| crystal | space group | system | method | result |
|---|---|---|---|---|
| tetragonal NiAsO4(1 1 0) surface | I41md, no. 109 | thickness t = 13.2 Å | r2SCAN+rVV10 | electron affinity 7.39 eV |
| trigonal Pb2CdSeTe2 | P-3m1, no. 164 | - | M05-2X | theoretical widest gap in the density of states around EF 2.837 eV; theoretical E_LUMO − E_HOMO 2.837 eV |
| monoclinic V11Ru | C2/m, no. 12 | W atom occupying a vanadium lattice site (site 1 of 5), 1/22 substitution | GGA-PBEsol | lattice parameter a 7.272 Å; b-axis length 12.53 Å; c-axis length 4.206 Å; doped-site bond distance d_avg, averaged over the 8 nearest neighbours 2.587 Å; per-atom volume change ΔV/V0 0.952 % |
| MgHg2Zn2S5 | R3m | - | HSE06 hybrid DFT | lattice parameter a 4.005 Å; c-axis length 49.32 Å |
| cubic IrCuAl2 | Fm-3m, no. 225 | neutral Ir antisite on the Cu site, 32-atom supercell, elemental reference states | r2SCAN meta-GGA | E_form -1.73 eV |
| cubic Zr4N | Pm-3m, no. 221 | - | OFR2 | average DOS within approximately ±0.4 eV of the Fermi level 0.857 states/eV per atom |
| trigonal CdHg2Zn5S8 | P3m1, no. 156 | Cl atom occupying a S lattice site (site 5 of 8), 1/24 substitution | r2SCAN+D3(BJ)-ATM | theoretical widest gap in the density of states around EF 0.677 eV; theoretical E_LUMO − E_HOMO 0.000 eV |
| hexagonal Hf6CuGa2 | P-62m, no. 189 | Si atom occupying a Ga lattice site, 1/6 substitution | HSE06 hybrid DFT | average DOS within approximately ±0.4 eV of the Fermi level 0.606 states/eV per atom |